DFT results

We ran r²SCAN+rVV10 on an F atom (in ClF, which has no bond to the surface; bonded to Cl; accepting an H bond from O) of reacted ClF3 (split into ClF (with no bond to the surface) and 2 × F (on Ge)) on OH/H-terminated Ge(100)-(2×1) (one of each per dimer, all OH on the same side of the dimer row) (coverage 0.78 per nm²) (remark: other products may be lower) and found that its d(F–Cl) is 1.68 Å, its H···acceptor distance of the hydrogen bond accepted from O is 1.95 Å and its height h above the top non-H atom of the adsorbate-free slab is 1.8 Å.